Calculated properties

| Compound | System | Method | Remark | Zinc 2p core-level binding energy minus its mean value in the film without defects [eV] |
|---|---|---|---|---|
| amorphous InGaZnO4 of low density (5.24 g/cm³) | Zn atom (neighbours O at 1.93, 1.94 and 1.99 Å; H at 1.72 Å; nearest metal Zn at 2.88 Å; 1.72 Å from the defect) at an O vacancy holding two H (charge 0; as two H on metals; the missing O was bonded to 2 In and 2 Zn; nearest metals Zn at 2.1 Å, In at 2.2 Å, Zn at 2.6 Å, In at 3.2 Å and Ga at 3.4 Å) | r2SCAN ΔSCF | not checked against measurements; a learned potential made the glass; includes a lasting rearrangement of the glass | -0.12 |